Calculated properties

Task: estimate the r2SCAN result for a Ga atom (neighbours O at 1.88, 1.92, 2.00 and 2.01 Å; H at 1.68 Å; nearest metal Zn at 2.77 Å; 1.68 Å from the defect) at interstitial H (charge -1; as H on metal; nearest metals Ga at 1.7 Å, Zn at 1.8 Å, Ga at 3.1 Å, In at 3.4 Å and In at 3.5 Å) in low-density non-crystalline InGaZnO4 (mass density 4.75 g/cm³) (remark: not checked against measurements; a learned potential made the glass; usually not the lowest form at this charge; without the cell's charged background, about 0.2 eV higher per unit of positive charge; with the core hole its sign may differ).
Answer: initial-state Ga 1s binding energy relative to the average for gallium in the defect-free film -0.11 eV and Ga 1s BE shift (initial state only, same atom, defective minus pristine) -0.45 eV

Q: What does r2SCAN give for a Ga atom (bonded to 4 O; 3.21 Å from the defect) at an O vacancy holding one H (charge +1; as H on metal; the missing O was bonded to 1 Ga and 2 Zn; nearest metals Zn at 1.7 Å, Zn at 1.8 Å, Ga at 2.6 Å, Zn at 3.1 Å and Ga at 3.2 Å) in a-InGaZnO (In:Ga:Zn = 1:1:2) (remark: not checked against measurements; a learned potential made the glass; without the cell's charged background, about 0.2 eV higher per unit of positive charge; with the core hole its sign may differ)?
A: The initial-state Ga 1s binding energy relative to the average for gallium in the defect-free film is -0.02 eV and the Ga 1s BE shift (initial state only, same atom, defective minus pristine) is 0.06 eV.

Task: estimate the r2SCAN result for a Ga atom (bonded to 5 O; 2.66 Å from the defect) at interstitial H (charge -1; as a hydroxyl; nearest metals Ga at 2.2 Å, Ga at 2.7 Å, Ga at 3.0 Å, Ga at 3.2 Å and Ga at 3.3 Å) in Ga2O3 (amorphous) (remark: not checked against measurements; a learned potential made the glass; metals trap two of the electrons, and in HSE06 such forms are almost never as stable as charge +1; includes a lasting rearrangement of the glass; without the cell's charged background, about 0.2 eV higher per unit of positive charge; with the core hole its sign may differ).
Answer: initial-state Ga 1s binding energy relative to the average for gallium in the defect-free film -0.06 eV and Ga 1s BE shift (initial state only, same atom, defective minus pristine) 0.17 eV

Q: What does r2SCAN give for a Ga atom (bonded to 4 O; 3.31 Å from the defect) at interstitial H (charge -1; as H on metal; nearest metals Ga at 1.6 Å, Ga at 2.1 Å, Ga at 2.9 Å, Zn at 3.1 Å and Zn at 3.2 Å) in non-crystalline Ga-Zn oxide of metal composition Ga:Zn = 2:1 (remark: not checked against measurements; a learned potential made the glass; usually not the lowest form at this charge; includes a lasting rearrangement of the glass; without the cell's charged background, about 0.2 eV higher per unit of positive charge; with the core hole its sign may differ)?
A: The initial-state Ga 1s binding energy relative to the average for gallium in the defect-free film is -0.65 eV and the Ga 1s BE shift (initial state only, same atom, defective minus pristine) is -0.20 eV.

Q: What does r2SCAN give for a Ga atom (neighbours O at 1.82, 1.85, 1.91 and 1.92 Å; nearest metal Zn at 2.96 Å) in a-InGaZnO (In:Ga:Zn = 1:1:4) (defect-free, quenched sample 3) (remark: not checked against measurements; a learned potential made the glass)?
A: The initial-state Ga 1s binding energy relative to the average for gallium in the defect-free film is 0.17 eV.